Simulation summary

rev-vdW-DF2 gives WO2Cl2 adsorbed on Si-terminated tetragonal WSi2(112) precovered with 7.2 H per nm² (1.24 nm² cell) (remark: the layer rearranges into a higher form than its reference, and a lower one may exist) a nearest-neighbor distance from adsorbate W to surface W of 2.54 angstrom, a minimum adsorbate–surface W–Si distance of 2.70 angstrom, a minimum adsorbate–surface O–Si distance of 1.67 angstrom, a d_max(W-Cl) within the adsorbate of 2.35 angstrom and a d_max(W-O) within the adsorbate of 1.96 angstrom.